[RPBE//r2SCAN+rVV10] Ru(0001) at a terrace loading of 4.0 F/nm², etch step *RuF + *F → RuF2(g) (the Ru is an adatom, and takes F from the terrace), 1.01 nm² cell (remark: not checked against measurements): reaction energy (to the adsorbed products, before desorption) = 0.33 eV, reaction energy (to the adsorbed product in its lowest form found) = 0.35 eV
[rev-vdW-DF2] the reaction CH2C(O)CHC(C)O* → CC(O)CHCO* + CH2* on Co(0001) (remark: not checked against measurements): reaction energy (each species adsorbed separately) = 0.73 eV
[rev-vdW-DF2] reaction Ir(EtCp)(chd)* → Ir(cyclo[CH2CHCHCHCHCH])(EtCp)* + H* on Ir(111), chd: 1,3-cyclohexadiene (remark: this method puts whole depositions too far uphill): reaction energy (each species adsorbed separately) = -2.67 eV
[optB88-vdW//r2SCAN+rVV10] OH/NH-covered β-Si3N4(0001), with 6.0 OH nm⁻² and 6.0 NH nm⁻², reaction O-H* + MoCl5 → O-MoCl4* + HCl, 1.50 nm² cell (remark: not checked against measurements; the slab has a lower form): reaction energy (from the separated reactants to the separated products) = -0.49 eV
[r2SCAN+rVV10] amorphous Al2O3 with 7.2 OH per nm², reaction O-H* + WCl5 → O-WCl4* + HCl at a full inhibitor layer of aniline (bound by aniline + OH* → C6H6N* + H2O; 4.5 per nm²), less one molecule per cell,, 1.11 nm² cell (remark: not checked against measurements; a surface atom is drawn up, over an unknown barrier; one patch of a glass that a learned potential made; the slab has a lower form): reaction energy (from the separated reactants to the adsorbed products) = 0.28 eV, reaction energy (from the separated reactants to the separated products) = 0.65 eV
[RPBE//rev-vdW-DF2] surface reaction CCN_ads → CN_ads + C_ads over Rh(111) (remark: not checked against measurements): reaction energy (each species adsorbed separately) = 0.32 eV
[r2SCAN+rVV10//rev-vdW-DF2] elementary step Al(N(CH3)2)3I* → Al(N(CH3)2)2I* + N(CH3)2* over the Al-terminated (110) surface of Al3Ti (remark: this method puts whole depositions too far uphill): reaction energy (each species adsorbed separately) = -1.13 eV
[r2SCAN+rVV10] hydroxylated cubic bixbyite In2O3(111) with 3.4 bridging OH groups per nm², reaction O-H* + HfCl4 → O-HfCl3* + HCl (first ligand exchange), 1.78 nm² cell (remark: not checked against measurements; other bonds change too): reaction energy (from the separated reactants to the separated products) = -1.00 eV, reaction energy (from the separated reactants to the adsorbed products, before desorption) = -1.39 eV, desorption energy of the gaseous product = 0.39 eV
[RPBE//rev-vdW-DF2] elementary step Al(CH3)F* + * → Al(CH3)* + F* on Mo(110) (remark: this method puts whole depositions too far uphill): reaction energy (each species adsorbed separately) = 0.21 eV
[rev-vdW-DF2//r2SCAN+rVV10] amorphous SiO2 with an areal fluorine density of 4.1 atoms/nm², etch step (*O)SiF3 + HF(g) + NH3(g) → *OH + NH3(g) + SiF4(g) (HF breaking the last Si-O back bond, with NH3 as the proton's relay; once the site has reacted with 1 HF), at the Si that starts bonded to F at 1.56, F at 1.57, F at 1.57 and O at 1.61 Å, whose 1.61 Å bond breaks, 1.45 nm² cell (remark: not checked against measurements; one patch of a glass that a learned potential made; one site of one small amorphous model; the surface is metastable, as it has a lower form): reaction energy (from the separated reactants to the separated products) = -0.24 eV, reaction energy (from the separated reactants to the separated products, at the best site found) = -0.30 eV, reaction energy (from the separated reactants to the adsorbed products, before desorption) = -1.28 eV, desorption energy of both gaseous products = 1.04 eV
[RPBE//rev-vdW-DF2] *CCCCC → *CCC + *C2 on the Al-terminated (110) facet of Al3Ta (remark: not checked against measurements): reaction energy (each species adsorbed separately) = -1.02 eV
[optB88-vdW//r2SCAN+rVV10] amorphous HfO2 with 6.7 OH per nm², reaction O-[C5H13O2Si]* + HfCp(NMe2)3 → O-Hf(C5H5)(NMe2)2* + [C5H13O2Si]NMe2* (HfCp(NMe2)3 = (cyclopentadienyl)tris(dimethylamido)hafnium) at a full inhibitor layer of trimethoxy(propyl)silane (bound by Si(nPr)(OMe)3 + H* → SiC5H13O2* + CH4O; 2.5 per nm²), less one molecule per cell,, 1.19 nm² cell (remark: not checked against measurements; one patch of a glass that a learned potential made; other bonds change too): reaction energy (from the separated reactants to the adsorbed products) = -0.39 eV